DFT results

r2SCAN run on trigonal MgCd2O3 in P-3m1, No. 164, biaxially strained by +1.5% in the (0001) plane, cell otherwise fixed finished: strain-induced change in total energy = 5.094 meV per atom, average in-plane normal stress (+ tensile, − compressive) = 4.768 GPa